ScCo (Pm-3m), (110) surface, 13.0 Å film by HSE03 => computed band gap 0.00 eV [experimental value: bulk ScCo (CsCl type, Pm-3m): band gap 0 eV (a metal, no gap)]
IrIn$_2$O$_6$ (Pnnm, #58), (001) facet, 13.1 Å thin film by HSE06 hybrid DFT (remark: doubtful: it includes the strain energy of another functional's geometry) => surface energy γ 1.44 J/m²
SnCr$_2$Te$_4$ (I4$_1$/amd, #141), neutral V$_\text{Sn}$ center, calculated in a cell of 28 atoms by MS0 (remark: doubtful: the moment doesn't fit the electron count, so bands are partly filled on this k-mesh) => net spin magnetization integrated over the cell 23.63 μ_B, largest local spin magnetic moment μ$_{spin}$ 3.209 μ_B
FeCo$_{14}$Ge (P4/mmm, #123), neutral Ge$_\text{Co}$ center (site 3 of 5), 32-site supercell, all Δμ = 0 relative to the elemental phases by MS0 (remark: doubtful: it includes the strain energy of another functional's geometry) => energy of formation -0.20 eV